Simulation summary

With transition-state theory on optB88-vdW//r2SCAN+rVV10, we obtain for the reaction [C3H7O]* + Hf(NMe2)4 → NMe2* + [C3H7O]Hf(NMe2)3 (Hf(NMe2)4 = tetrakis(dimethylamido)hafnium) at a full inhibitor layer of isopropanol (bound by iPrOH + OH* → C3H7O* + H2O; 5.0 per nm²), less one molecule per cell, on amorphous HfO2 film surface with an areal OH density of 6.7/nm² (cell footprint 1.19 nm², gas pressure set to 10 Pa) (remark: not checked against measurements; an unconfirmed saddle; one patch of a glass that a learned potential made; with estimated vibrations) a lg(r_net / s⁻¹) per site, competing pathways excluded, T = 150 °C of -33.9, a lg(r_net / s⁻¹) per site, competing pathways excluded, T = 250 °C of -28.9 and a lg(r_net / s⁻¹) per site, competing pathways excluded, T = 350 °C of -25.5.
With transition-state theory on r2SCAN+rVV10, we obtain for the reaction Mo(NMe2)4 → Mo(NMe2)3* + NMe2* (Mo(NMe2)4 = tetrakis(dimethylamido)molybdenum) at a full inhibitor layer of aniline (bound by aniline → C6H6N* + ½ H2; 2.7 per nm²), less one molecule per cell, on clean W(110) (cell footprint 1.48 nm², gas pressure set to 10 Pa) (remark: not checked against measurements; a higher saddle may lie on the way; its electronic state is in doubt; the product can fall back, so it assumes a further step that takes 1 s; with estimated vibrations) a lg(r_net / s⁻¹) per site, competing pathways excluded, T = 150 °C of -9.0, a lg(r_net / s⁻¹) per site, competing pathways excluded, T = 250 °C of -10.7 and a lg(r_net / s⁻¹) per site, competing pathways excluded, T = 350 °C of -11.8.
With transition-state theory on optB88-vdW//r2SCAN+rVV10, we obtain for the reaction [C8H17S]* + HfCl4 → Cl* + [C8H17S]HfCl3 at a full inhibitor layer of 1-octanethiol (bound by OctSH → C8H17S* + ½ H2; 5.7 per nm²) on clean Ru(0001) (cell footprint 1.57 nm², gas pressure set to 10 Pa) (remark: not checked against measurements; from a constrained structure, not a true saddle; the final products' energy is unknown; the top may be a constrained point on the way into the layer; with estimated vibrations) a lg(r_net / s⁻¹) per site, competing pathways excluded, T = 150 °C of -34.1, a lg(r_net / s⁻¹) per site, competing pathways excluded, T = 250 °C of -27.6 and a lg(r_net / s⁻¹) per site, competing pathways excluded, T = 350 °C of -23.2.
With transition-state theory on r2SCAN+rVV10, we obtain for the reaction Ru(EtCp)2 → C14H17Ru* + H* (by C-H scission; Ru(EtCp)2 = bis(ethylcyclopentadienyl)ruthenium) at a full inhibitor layer of acetic acid (bound by AcOH + OH* → C2H3O2* + H2O; 3.8 per nm²), less one molecule per cell, on disordered RuO2 layer on Ru(0001), with 3.8 OH per nm² (a model of ruthenium's native oxide) (cell footprint 1.57 nm², gas pressure set to 10 Pa) (remark: not checked against measurements; from a constrained structure, not a true saddle; one patch of a glass that a learned potential made; the product can fall back, so it assumes a further step that takes 1 s; the reference layer relaxed to a lower form; with estimated vibrations) a lg(r_net / s⁻¹) per site, competing pathways excluded, T = 150 °C of -12.0, a lg(r_net / s⁻¹) per site, competing pathways excluded, T = 250 °C of -12.5 and a lg(r_net / s⁻¹) per site, competing pathways excluded, T = 350 °C of -12.8.